First-principles data

BST 50/50 (space group Pm), vanadium at the Ti position (site 2 of 2), 25% V doping by SCAN → net spin magnetisation per cell 1 μ_B, largest single-site spin moment (m<sub>max</sub>) 0.845 μ_B